First-principles data

Formula; Symmetry; Case; Method; Calculated band gap Eg [eV]
Sc2AsSe; -; (11-20) film, about 10 Å thick ({110} on the underlying cubic axes), with Lu for the outermost Sc; HSE06; 0.00
(100)-oriented Ga2CuPdCa surface; #119; 4.2 Å film; HSE06; 0.00
Pd5Ti2; #15; -; r2SCAN; 0.00
VZrSb; -; (100) film, about 8 Å thick (on the ordered crystal's own axes); HSE06; 0.00
Al2MoTi2; #2; -; r2SCAN; 0.00
Ag3Ti2; #129; -; HSE06; 0.00
Y2NiZnO6; R-3; (11-20) surface, 10.9 Å film; LDA; 0.49
SnSi4C3Ge2; #44; sheet, 1 layer; optB88-vdW; 0.00